Calculated properties

NdHO (201) surface (P4/nmm), terminated by H₃O₃ over HO, from the bulk band edges; HSE06 hybrid DFT (remark: 4f levels left out); electron affinity χ 2.67 eV
graţianite (Bi₂MnS₄), (001) slab, terminated by S over Bi; r2SCAN meta-GGA; average surface formation energy 0.18 J/m2; mean direction-averaged surface stress (tensile positive) 0.0 N/m
Hg₂ZnS₃ (110) surface (Cmc2₁), terminated by HgS over HgS, from the bulk band edges; HSE06 hybrid DFT; VBM depth below vacuum 6.09 eV
ordered Hf₀.₅Zr₀.₅O₂ (Pc), pair made of oxygen-site fluorine and hafnium-site strontium, ordered alloy structure; PBE0; (-/3-) defect level above the top of the valence band 5.87 eV
BaLa₂S₄ (100) surface (Pnma), terminated by Ba over S, from the bulk band edges; HSE06 hybrid DFT; VBM depth below vacuum 4.78 eV
K₂HfH₆ (P6̄2m), potassium-site sodium, equilibrated with the crystal's decomposition phases; r²SCAN with HSE06 band edges (remark: further charges may be stable); defect formation energy at the valence band maximum (q = 0) 0.25 eV; defect formation energy at the valence band maximum (q = -1) 5.34 eV
ordered Ba₀.₅Sr₀.₅TiO₃ (100) surface (I4mm), terminated by a half layer of O over BaSrTi₂O₂, from the bulk band edges; r2SCAN meta-GGA; VBM depth below vacuum 6.22 eV
PrOBr (P4/nmm), hole self-trapping; r²SCAN+rVV10; energy gain upon self-trapping 0.19 eV; trap level above the valence band edge 1.04 eV; energy cost of the lattice distortion 0.85 eV
half-Heusler VRuSb; r²SCAN with HSE06 band edges; Fermi-level limit for hole doping measured upward from the top of the valence band 0.54 eV; n-type Fermi-level limit below the conduction band edge 0.13 eV
LaIn₃ (111) surface (Pm3̄m), terminated by LaIn₃ over LaIn₃; r2SCAN meta-GGA; perpendicular relaxation of the outermost indium atoms away from the slab's central plane 0.03 angstrom; perpendicular relaxation of the outermost lanthanum atoms away from the slab's central plane -0.05 angstrom
ordered In₀.₇₅Al₀.₂₅Sb (I4̄2m), aluminum-site silicon; HSE06 hybrid DFT; (+/0) defect level above the top of the valence band 0.83 eV; (+/0) defect level below the bottom of the conduction band 0.00 eV
Y6In2C (Fm-3m), (111) surface, ending in Y3In over C; r2SCAN meta-GGA; perpendicular relaxation of the outermost yttrium atoms away from the slab's central plane 0.05 angstrom; perpendicular relaxation of the outermost indium atoms away from the slab's central plane -0.15 angstrom
La3Ta2N6 (I4/mmm), (103) surface, ending in La over 2 N; r2SCAN meta-GGA; workfunction 2.86 eV
ordered MnI₀.₅Br₁.₅ (P3̄m1); r²SCAN+U+rVV10; absolute local spin moment on Mn including SOC 4.57 μB
Ca3Al2P4 (C2/c), C on P's site, site 8f at 0.16 0.09 0.94; r²SCAN with HSE06 band edges; unpaired electron count at charge 0 1; unpaired electron count at charge -1 0.00
Al₅As₃S₃ (Pmm2), electron trapped by its own lattice distortion; r2SCAN meta-GGA (remark: no self-trapped carrier was found); energy gain upon self-trapping 0.00 eV
BaAgTeF (100) surface (P4/nmm), terminated by BaAgTeF over BaAgTeF, from the bulk band edges; r²SCAN+rVV10; VBM depth below vacuum 3.91 eV
Ba2GeTe2Se2 (P21/m), Sb on Ge's site; r²SCAN+rVV10 with HSE06 band edges; unpaired electron count at charge +1 0.00; unpaired electron count at charge 0 1; unpaired electron count at charge -1 0.00
ScTaO4 (Pnc2), N on O's site, site 4c at 0.34 0.74 0.56; HSE06 hybrid DFT (remark: further charges may be stable); (3+/2+) defect level above the top of the valence band 1.37 eV; (3+/2+) defect level below the bottom of the conduction band 3.87 eV; (2+/-) defect level above the top of the valence band 1.84 eV; (2+/-) defect level below the bottom of the conduction band 3.40 eV
CaLaAgTe₃ (P2₁/m), calcium-on-silver antisite defect; r²SCAN+rVV10 with HSE06 band edges; (+/0) defect level above the top of the valence band 1.23 eV; (+/0) defect level below the bottom of the conduction band 0.02 eV
ZnIn2Te3Se (P1), (001) surface, ending in half a plane of In over 2 Te, from the bulk band edges; HSE06 hybrid DFT; VBM depth below vacuum 5.25 eV
monoclinic GeP (C2/m), Se on P's site, site 4i at 0.04 0 0.33, in the growth that favours it most; r²SCAN+rVV10 with HSE06 band edges; defect formation energy at the valence band maximum (q = +1) 0.26 eV
monoclinic Ga₂S₃ (Cc), sulfur-site vacancy, Wyck. 4a, frac. coords. 0.2 0.09 0.63; DD-RSH-CAM (remark: further charges may be stable); (2+/0) defect level above the top of the valence band 0.98 eV; (2+/0) defect level below the bottom of the conduction band 2.54 eV; (0/2-) defect level above the top of the valence band 2.95 eV; (0/2-) defect level below the bottom of the conduction band 0.57 eV
Al0.933Sc0.067N (P63mc), random alloy; r2SCAN meta-GGA; formation energy from the elements -1.63 eV per atom
C₄H₆MnO₆ (001) surface (P2₁2₁2₁), terminated by H (out of H₃O₂) over H₂O₂ (out of H₃O₂) and MnO, from the bulk band edges; HSE06 hybrid DFT; VBM depth below vacuum 6.21 eV
alpha-Ga2O3 (R-3c), N on O's site; r²SCAN with HSE06 band edges; luminescence band width at 300 K for capture of a hole by the defect with charge -1 0.63 eV
Ca4PdN2 (Cmcm), N vacancy; r²SCAN with HSE06 band edges (remark: further charges may be stable); no-phonon line energy for electron trapping by the defect in charge state +2 0.44 eV; lattice relaxation energy for electron capture by the +2 charge state 0.10 eV; Eem (radiative e⁻ capture, initial charge +2) 0.34 eV; emission linewidth at 300 K for electron capture by the +2 charge state 0.17 eV
rhombohedral LaAlO₃, pair made of aluminum-site magnesium and interstitial hydrogen; HSE06 hybrid DFT; complex binding energy for neutral pair from neutral constituents (positive means attraction) 5.45 eV
InZrS2 (P3m1); r²SCAN+rVV10; formation energy from the elements -1.31 eV per atom
beta-Si₃N₄ (P6₃/m), pair made of nitrogen-site oxygen and a silicon-on-nitrogen antisite defect; HSE06 hybrid DFT (remark: some electrons of O_N–Si_N(-4) may be the host's own; O_N–Si_N(-4) may not be converged; shallow levels aren't counted); lowest stable charge state -4 e
CaZrO₃ (101̄4) surface (R3̄), terminated by O over 2 O, from the bulk band edges; r2SCAN meta-GGA; electron affinity χ 1.46 eV
CsCl-type CsCl, neutral chlorine-site vacancy, q = 0, unpaired electrons: 1; r2SCAN meta-GGA (remark: this method missed its lab check); formation energy relative to ½ Cl₂(g) 4.87 eV